Crystal  Symmetry  Theory  Formation energy from the elements [eV per atom]
NiIr  Pnma, no. 62  r2SCAN  0.05